DFT results

At the DFT-r2SCAN level, a perfect crystal of fcc Cu (pulled normal to (113) at 0 K with the lateral lattice held and no shear, in its smallest cell, which allows no slip) shows a mean lateral stress (at the highest normal stress, tension positive) of 15.7 GPa.